Compound & Space group & System & Theory & Remark & Result & measured \\
\hline
Pd$_{4}$W & #87 & - & PET-OMat-S (machine-learned potential) & - & volume 15.1 Å^3/atom & - \\
Mn2AlSi & - & (100) film, about 8 Å thick (on the ordered crystal's own axes) & LDA & - & D(E) averaged from about 0.2 eV below to about 0.2 eV above E$_{F}$ 0.826 states/eV per atom; spin polarization near the Fermi level -15.94 %; largest atomic spin magnetic moment 2.399 Bohr magnetons & - \\
Cu2CdSiS2Se2 & Fmm2 & Sb substituting for Se, 1 in 8 & HISS & - & computed HOMO-LUMO energy gap ΔE$_{HL}$ 0.934 eV; total magnetization of the cell 1 Bohr magnetons; largest atomic spin magnetic moment 0.248 Bohr magnetons & - \\
GaNiV(110) surface & #107 & d$_{slab}$ = 15.1 Å & HSE06 & - & D(E) averaged from about 0.2 eV below to about 0.2 eV above E$_{F}$ 0.574 states/eV per atom & - \\
In4PAsSb2 & P3m1 & (11-20) surface, 6.6 Å film & HSE06 & - & computed minimum direct band gap 1.400 eV & - \\
GaCl & #12 & - & r2SCAN+D3(BJ) & - & mean interlayer d-spacing 5.385 angstrom & - \\
Ti$_{2}$ScCa$_{2}$BaO$_{9}$ & #164 & - & SevenNet-0 (machine-learned potential) & - & volume 12.9 Å^3/atom & - \\
VCoO$_{4}$(100) surface & #12 & d$_{slab}$ = 16.6 Å & PBEsol & - & CBM depth below vacuum 7.32 eV & - \\
YB6 & Pm-3m & Al substituting for B, 1 in 24 & PBEsol & - & substitution energy E$_{sub}$ 3.40 eV & - \\
ordered WS$_{1.5}$Te$_{0.25}$Se$_{0.25}$ & #6 & - & vdW-DF3-opt2 & doubtful: it includes the strain energy of another functional's geometry & E$_{mix}$ (ref. W$_{2}$S$_{3}$Te and W$_{2}$S$_{3}$Se, both R3m) -3.665 meV per atom & - \\
Ir2Pt6GeSi7 & Pm & neutral Pt interstitial, 32-atom cell, from the pure elements & PET-OMat-S (machine-learned potential) & - & formation energy 1.87 eV & - \\
V2Fe3Si & P63/mmc & (10-10) surface, 12.0 Å film & PBEsol & doubtful & D(E) averaged from about 0.2 eV below to about 0.2 eV above E$_{F}$ 1.274 states/eV per atom; spin polarization near the Fermi level -6.56 %; largest atomic spin magnetic moment 2.596 Bohr magnetons & - \\
Ni$_{5}$Co(001) surface & #10 & d$_{slab}$ = 6.0 Å & PBEsol+SOC & - & work function Φ 5.08 eV & - \\
NbAs2 & C2/m & - & AM05 & - & computed HOMO-LUMO energy gap ΔE$_{HL}$ 0.000 eV & - \\
wurtzite AlN & #186 & Pd on the Al site (PdAl), substitution level 1/36 & HSE06 & doubtful: it includes the strain energy of another functional's geometry & substitution energy E$_{sub}$ 7.33 eV & - \\
Cr$_{2}$C(11$\bar{2}$0) surface & #166 & d$_{slab}$ = 5.5 Å & r2SCAN & - & work function Φ 4.04 eV & - \\
LiNbO3-type MgTiO3 & R3c & Mo substituting for Ti, 1 in 8 & HSE06 & - & computed widest gap in the density of states around E$_{F}$ 2.427 eV; computed HOMO-LUMO energy gap ΔE$_{HL}$ 1.711 eV; total magnetization of the cell 2 Bohr magnetons; largest atomic spin magnetic moment 1.628 Bohr magnetons & undoped MgTiO3 (R-3): band gap 3.7 eV (298 K) \\
RuSn & Pm-3m & - & PET-MAD-S 1.6+D3(BJ) (machine-learned potential) & - & formation energy -0.12 eV/atom & - \\
NiFe$_{8}$Y$_{2}$La & #160 & - & MACE-MPA-0 (machine-learned potential) & - & K$_{0}$ 108 GPa & - \\
V$_{8}$O & #136 & - & PBEsol & - & D(E) averaged from about 0.4 eV below to about 0.4 eV above E$_{F}$ 0.901 states/eV per atom; VRH shear modulus G 74.50 GPa; modulus of elasticity (Hill average) 200.4 GPa; stiffness matrix element C11 317.9 GPa; stiffness matrix element C12 178.0 GPa; stiffness matrix element C13 149.6 GPa & - \\
Al$_{3}$NiPtCoZr$_{3}$ & #143 & neutral O interstitial ($\mathrm{O_{i}}$), relative to the pure elements, supercell of 27 atoms & r2SCAN & - & formation energy -2.22 eV & - \\
LiCaSb & Pnma & neutral Ca interstitial, 24-atom cell, from the pure elements & HSE06 & doubtful: it includes the strain energy of another functional's geometry & formation energy 3.59 eV & - \\
L12 Pt3Al & - & Bi substituting for Al, 1 in 8 & HSE06 & - & D(E) averaged from about 0.4 eV below to about 0.4 eV above E$_{F}$ 0.449 states/eV per atom & - \\
GaBa & #194 & neutral interstitial Ga ($\mathrm{Ga_{i}}$), simulation box of 24 atoms & PBEsol & doubtful & D(E) averaged from about 0.4 eV below to about 0.4 eV above E$_{F}$ 0.761 states/eV per atom & - \\
ordered Ta$_{0.5}$Nb$_{0.5}$As$_{0.25}$P$_{1.75}$ & #1 & - & r2SCAN & - & Θ$_{D}$ (elastic) 519.7 K & - \\
Co4NiSi5 & P4/m & - & r2SCAN & - & lattice parameter a 6.193 angstrom; c-axis length 2.750 angstrom & - \\
B2 RuTi(110) surface & #221 & d$_{slab}$ = 10.8 Å & r2SCAN & - & surface energy γ 2.80 J/m^2 & - \\
Co$_{2}$Ta & #227 & In on the Co site (InCo), substitution level 1/16 & optB88-vdW & - & D(E) averaged from about 0.4 eV below to about 0.4 eV above E$_{F}$ 1.353 states/eV per atom; largest atomic spin magnetic moment 0.001 Bohr magnetons & - \\
Rh$_{7}$Cr & #225 & neutral vacant Cr site (VCr), rhodium-rich, 32 atoms/cell & PBEsol & doubtful & formation energy 1.41 eV & - \\
V$_{3}$ZrC$_{4}$(11$\bar{2}$0) surface & #166 & d$_{slab}$ = 6.0 Å & LDA & doubtful: it includes the strain energy of another functional's geometry & surface energy γ 3.39 J/m^2 & - \\
InFrO$_{2}$ & #122 & - & PET-MAD-S 1.6 (machine-learned potential) & without LO-TO splitting & ω$_{max}$(Γ) 665 cm⁻¹ & - \\
C$_{3}$N$_{2}$H$_{4}$I & #12 & - & HSE06+D3 & - & lattice parameter a 13.79 angstrom; lattice parameter b 7.493 angstrom; c-axis length 5.225 angstrom; ρ 2.531 g/cc; ⟨d$_{NN}$⟩ 1.256 angstrom; conventional unit-cell parameter β 108.6 ° & - \\